First-principles data

Compound & Space group & Case & Theory & Result \\
\hline
rhombohedral thallium bismuth oxide (TlBiO$_3$) & R3c, no. 161 & temperature: 300 & Boltzmann equation in the hybrid HSE06 & average κ$_L$ at 300 K (HSE06, BTE) 2.32 W m⁻¹ K⁻¹; HSE06 Boltzmann-transport lattice thermal conductivity κ$_l$ along the poorest-conducting direction at 300 K 2.16 W m⁻¹ K⁻¹; ratio of largest to smallest principal lattice thermal conductivity at 300 K from the phonon Boltzmann equation at the HSE06 level 1.12; average phonon linewidth-to-frequency ratio at 300 K from the Boltzmann transport equation with HSE06 5.18 %; coherence (tunnelling) conductivity normalised to total κ$_L$ at 300 K (HSE06 + BTE) 18.16 % \\
SrCa(O2)2 & C2 & - & r2SCAN+rVV10 & D$_{calc}$ 3.99 g/cm^3; energy relative to competing phases 12 meV atom⁻¹; E$_{coh}$ 4.78 eV atom⁻¹ \\